First-principles data

When the gas-phase dissociative electron attachment e⁻ + Pd(OH)(Me-amd) → Pd(Me-amd)⁻ (rearranged) + OH (Me-amd: N,N'-dimethylacetamidinato) is calculated with ωB97M-V//ωB97X-D3(BJ) (remark: not checked against measurements), the 0 K thermochemical threshold energy is 1.64 eV.

When a C atom (in C4H11NSi; bonded to 3 H and C; one of 2 alike) of reacted SiH3(NEt2) (split into C4H11NSi (on Ir and O), OH (with O from the slab, with no bond to the surface) and H (on Ir)) on Ir(111) surface with a 1/4 ML (2×2) oxygen overlayer in fcc hollow sites (coverage 0.98 × 10¹⁴ cm⁻²) is calculated with r²SCAN ΔSCF on r²SCAN+rVV10 geometries (remark: its lab check passed, but had no case like this; other products may be lower; the hole is probably overscreened in this small cell), the C 1s binding energy (referenced to the Fermi level, calibrated to one measured line) is 284.60 eV.

When N at the Σ11 (113)[1-10] symmetric tilt grain boundary of fcc Au (most stable interstitial segregation site, A = 0.71 nm² per solute atom) is calculated with DFT-r2SCAN (remark: this method missed its lab check), the segregation energy relative to an interstitial site in bulk Au (negative = favorable segregation) is -0.36 eV.

We ran HSE06 ΔSCF on r²SCAN+rVV10 geometries on a surface Hf atom (bonded to 6 O, and to S of the adsorbate; 1.3 Å below the adsorbate-free surface's top heavy atom) beside reacted MeSH (split into CH3S (on Hf) and H (on O)) on clean (-111)-oriented monoclinic HfO2 surface (coverage 0.76 × 10¹⁴ cm⁻²) (remark: its lab check passed, but had no case like this; its calibration, in a metal, may not carry over; other products may be lower; less sure for a transition metal in a compound) and found that its binding energy E_b of the hafnium 4f7/2 level with respect to the vacuum level of the surface without adsorbates (calibrated to one measured line) is 21.42 eV.

When a Zn atom (bonded to 4 O; 3.69 Å from the defect) at an O vacancy (charge +2; the missing O was bonded to 1 In and 2 Ga; nearest metals Ga at 1.9 Å, Ga at 2.1 Å, In at 2.1 Å, In at 3.3 Å and Ga at 3.5 Å) in a-InGaZnO (In:Ga:Zn = 3:2:1) is calculated with DFT-r2SCAN (remark: not checked against measurements; a learned potential made the glass; includes a lasting rearrangement of the glass; without the cell's charged background, about 0.2 eV higher per unit of positive charge; with the core hole its sign may differ), the initial-state ΔBE(Zn 1s) vs. the Zn mean in the defect-free film is 0.05 eV and the initial-state Zn 1s core-level shift (CLS) from the same atom's binding energy in the pristine structure is 0.03 eV.

When the ALD surface step MoOCl3* + Al* → MoOCl2* + AlCl* on Mo(110) with 14.3 nm⁻² of preadsorbed Al (in-plane cell area 1.12 nm²) is calculated with harmonic transition-state theory on rev-vdW-DF2 (remark: this method missed its lab check on clean surfaces' barriers; it may split as it lands; may be too fast, as any rise to the separated fragments isn't counted), the 200 °C forward rate constant per site at unit coverages, log10(k/s⁻¹) is 5.8, the 300 °C forward rate constant per site at unit coverages, log10(k/s⁻¹) is 7.1 and the 400 °C forward rate constant per site at unit coverages, log10(k/s⁻¹) is 8.1.

When a Zn atom (with a share of the trapped electrons; neighbours O at 1.94 and 1.98 Å; nearest metal Ga at 2.43 Å; 1.22 Å from the defect) at an O vacancy with one H 3.9 Å away (charge -1; as H on metal; the missing O was bonded to 2 Ga and 1 Zn; the metals nearest to the vacant site are Zn at 1.2 Å, Ga at 1.8 Å, Ga at 2.2 Å, Zn at 3.1 Å and Zn at 3.6 Å) in amorphous In-Ga-Zn oxide (In:Ga:Zn = 1:3:2) is calculated with DFT-r2SCAN (remark: such values missed their lab check; a learned potential made the glass; metals trap two of the electrons, and in HSE06 such forms are almost never as stable as charge +1; includes a lasting rearrangement of the glass), the electric quadrupole interaction constant C_Q(⁶⁷Zn) is 44.9 MHz and the quadrupole asymmetry parameter η is 0.24.

We ran HSE06 on r²SCAN+rVV10 geometries on Al- and Mo-codoped o-HfO2 (Pca2₁), Al at 6.25% and Mo at 3.12% of the cation sublattice (unstressed, one Hf29Al2MoO64 SQS, uniform polarization inversion, polar → tetragonal → reversed polar) (remark: the tetragonal structure is distorted) and found that its calculated VBM–CBM gap (at the transition state) is 3.43 eV.

When a pair made of a silicon antisite on the nitrogen site and a silicon antisite on the nitrogen site (Si_N–Si_N) in beta-silicon nitride (most stable configuration of each charge state) is calculated with DFT-r2SCAN (remark: the pair may not be bound; not checked against measurements), the algebraically smallest eigenvalue of P_ij, the elastic dipole tensor, in the +2 charge state with E_F at the valence-band edge (positive if the crystal expands) is 11.9 eV, the intermediate principal value of the elastic dipole tensor (positive = expansive) for charge state +2, Fermi level at the VBM is 69.4 eV and the largest principal elastic dipole component, q = +2, Fermi level referenced to and set at the VBM (positive sign for lattice dilation) is 69.4 eV.

We ran LC-ωPBE-D3(BJ)/SMD//B3LYP-D4 with no outer waters and a literature proton hydration energy on the ionization equilibrium Ag(NO3)(H2O)3 ⇄ H⁺ + Ag(NO3)(OH)⁻ + 2 H2O in aqueous medium (ligand, in any protonation state: nitrate) (remark: the same calculation in ωB97M-V/SMD missed its lab check; the method's mean absolute error on like measurements is 4.1 log units) and found that its −log K_a at 25 °C is 10.7.

We ran TASK on Sn on Ga's site near the interface of amorphous Al2O3 on β-Ga2O3(-201) (at a depth of 0.5 Å inside the β-Ga2O3, measured from interface 1) (remark: one site in one model; shallow levels aren't counted) and found that its stable charge state at E_F = VBM of β-Ga2O3 is 1 e and its thermodynamically stable charge state with Fermi level at the conduction band edge of β-Ga2O3 is -1 e.

When Fe on Ga's site next to Li on Ga's site in wurtzite GaN (P63mc) (charge -2, spin 5/2, about Cs symmetry) is calculated with r²SCAN on HSE06 geometries, the net spin magnetization summed over all Fe sites is 3.97 electrons, the net spin magnetization summed over all Ga sites is 0.13 electrons, the net spin magnetization summed over all Li sites is 0.01 electrons and the net spin magnetization summed over all N sites is 0.89 electrons.

We ran r²SCAN+rVV10 on the reaction Al-O + H2 → Al-H + H-O of one molecule with one Al-O bond in non-crystalline Al3O3N (at one 1.76 Å bond picked as typical, with the attacked Al bonded to 2 O and 2 N, and the leaving O to 3 Al at angles of 93° and 137° to the bond, in the product) (remark: a learned potential made the glass; other bonds change too; the attacked bond doesn't fully break) and found that its distance of the departing oxygen atom from the attacked aluminum atom is 1.94 Å, its d(Al–H) between the attacked atom and the attacking atom from the molecule is 1.71 Å, its internuclear distance r between the attacking and transferred H atoms of the molecule is 2.30 Å and its O(leaving)–H(transferred) distance is 0.98 Å.

We ran rev-vdW-DF2 on the surface reaction CHCHCHCHCHCHO(ads) + O(ads) → CHCHCCHCHCHO(ads) + OH(ads) on Rh(100) and found that its C-H bond length in the transition state (breaking bond) is 1.41 Å, its TS H···O distance (bond formation) is 1.27 Å, its abs(ν_imag) at the TS, rigid slab is 1638 cm-1, its net QTAIM charge on the adsorbate in the transition state is -1.32 e and its ZPE difference between transition state and initial state is -0.14 eV.

When the etch step CH3F(g) → CH3 (on 1 Ta) + F (on 1 Ta) (CH3F breaking its C-F bond) on bare cubic TaN(100), distorted (surface area of 1.54 nm² per cell) is calculated with RPBE//r²SCAN+rVV10 (remark: not checked against measurements; its electronic state is in doubt; the ideal slab's distortion is peculiar to this cell), the E(TS) − E(adsorbed state) is 0.44 eV, the apparent activation barrier relative to the separated reactants is 0.84 eV, the reverse barrier is 3.16 eV and the overall barrier (largest rise from any state to a later one) is 0.84 eV.

We ran harmonic transition-state theory on RPBE//rev-vdW-DF2 on dissociation of adsorbed (CH3)2NNH2 into adsorbed N(CH3)2 and NH2 on Ru(0001) with 1.3 ethylbenzene (PhEt) molecules per nm² already adsorbed (1.59 nm² cell, PhEt: ethylbenzene) (remark: any barrier to entering the layer is left out; may be too fast, as any rise to the separated fragments isn't counted) and found that its base-10 logarithm of the reaction probability per incident gas molecule at 300 °C, if not blocked by the layer is -8.7.

We ran DFT-r2SCAN on an In atom (bonded to 5 O; 3.08 Å from the defect) at interstitial H (charge -1; as a hydroxyl; nearest metals Zn at 2.5 Å, Zn at 2.5 Å, In at 2.6 Å, In at 2.9 Å and In at 3.1 Å) in amorphous In-Zn oxide (In:Zn = 1:1) (remark: such values missed their lab check, which had only other elements; a learned potential made the glass; it may ionize in a larger cell; metals trap two of the electrons, and in HSE06 such forms are almost never as stable as charge +1; includes a lasting rearrangement of the glass) and found that its C_Q (e²qQ/h) of ¹¹⁵In is 241 MHz and its quadrupole asymmetry parameter η is 0.34.

When Pd on Ge's site in α-GeSe (Pnma) (in the growth that favours it most, with chemical potentials relative to the elements of -0.91 eV for Pd and 0 eV for Ge) is calculated with r²SCAN+rVV10 with HSE06 band edges (remark: not checked against measurements), the defect formation energy of the 0 charge state for E_F at the valence band edge is 1.61 eV, the defect formation energy of the -1 charge state for E_F at the valence band edge is 2.17 eV, the defect formation energy of the -2 charge state for E_F at the valence band edge is 2.89 eV, the defect formation energy of the -3 charge state for E_F at the valence band edge is 4.34 eV and the energy of defect formation with the Fermi level at the gap centre is 1.49 eV.

When the recoil ejection of Cl from the surface of initially bare Cu(110), then modified (added Cl: 5.6 per nm²) (kick along the outward normal to the Cl atom, which has 2 Cl-Cu bonds to the surface and is outermost, 0.72 nm² cell at 0 K, one trajectory after a recoil of 4.052 eV) is calculated with r²SCAN molecular dynamics, the upward displacement of the Cl atom at 13.05 fs is 0.59 Å, the upward displacement of the Cl atom at 24.71 fs is 1.03 Å, the upward displacement of the Cl atom at 42.17 fs is 1.56 Å, the upward displacement of the Cl atom at 64.97 fs is 2.08 Å and the upward displacement of the Cl atom at 87.19 fs is 2.51 Å.

We ran DFT-r2SCAN on cleavage on the (001) plane of NbAs (I41md) (NbAs-type structure, cut between atomic planes 1.97 Å apart, with Nb outermost on one side and As on the other) (remark: r2SCAN probably overstates the clean faces' magnetism) and found that its traction at a rigid opening displacement of 0.15 Å is 14.7 GPa, its traction at a rigid opening displacement of 0.3 Å is 23.7 GPa, its traction at a rigid opening displacement of 0.45 Å is 28.2 GPa, its traction at a rigid opening displacement of 0.6 Å is 29.2 GPa, its traction at a rigid opening displacement of 0.8 Å is 27.5 GPa and its traction at a rigid opening displacement of 1.05 Å is 21.9 GPa.

We ran r²SCAN + T-matrix and Boltzmann transport on an erbium-for-zinc substitution (Er_Zn) in rhombohedral indium gallium zinc oxide (#160) (ordered approximant, net defect charge +1 e, 1×10²⁶ defects/m³, e-ph scattering omitted) (remark: this method missed its lab check on dopants that give free carriers; the defect's scattering is probably a little low; the real, disordered material conducts heat much less well) and found that its mean phonon-defect scattering rate at 0.5 THz (force-constant perturbation only) is 0.037 ns⁻¹, its mean phonon-defect scattering rate at 1 THz (force-constant perturbation only) is 0.56 ns⁻¹ and its mean phonon-defect scattering rate at 1.5 THz (force-constant perturbation only) is 4.6 ns⁻¹.

When wurtzite ZnO alloyed with Cd at 25% of the cation sites ((0001) epitaxial film, biaxial strain of +2%, alloy modelled by one Zn36Cd12O48 SQS, spatially uniform P reversal passing through hexagonal BN-like layers) is calculated with DFT-PBEsol (remark: not checked against measurements), the ferroelectric switching barrier is 143.1 meV per formula unit, the relative energy of the reversed state (initial state = 0, dopants not redistributed) is 0.6 meV per formula unit and the c-axis spontaneous polarization, half the polarization change on switching is 70.8 μC/cm2.

We ran LAK on r²SCAN geometries on an O atom (bonded to 3 In and 1 Ga; 2.55 Å from the defect) at an O vacancy with one H 3.3 Å away (charge -1; as H on metal; the missing O was bonded to 2 Ga and 1 Zn; the metals nearest to the vacant site are Ga at 1.6 Å, In at 2.0 Å, Ga at 2.2 Å, Zn at 3.3 Å and In at 3.7 Å) in amorphous In-Ga-Zn oxide (In:Ga:Zn = 10:1:1) (remark: such values missed their lab check; a learned potential made the glass; it may ionize in a larger cell; metals trap two of the electrons, and in HSE06 such forms are almost never as stable as charge +1; includes a lasting rearrangement of the glass) and found that its C_Q(¹⁷O) is 3.52 MHz.

We ran ωB97M-V/C-PCM//B3LYP-D4 on the oxidation of the Ge–Si bond in the SiGe cluster model Ge(SiH3)(OH)F-SiH3 by HO2⁻ in water (stepwise oxidation mechanism, 3 additional explicit waters, etchant concentration 1 mol/L) (remark: this method missed its lab check; no saddle was found, so a constrained structure stands in for it) and found that its free energy of the Si–O bond-forming transition state TS1 relative to the isolated reactants at 25 °C is 11.4 kJ/mol and its Gibbs energy at 25 °C of the second transition state, where the germanium–silicon bond breaks, referenced to infinitely separated reactants is -24.5 kJ/mol.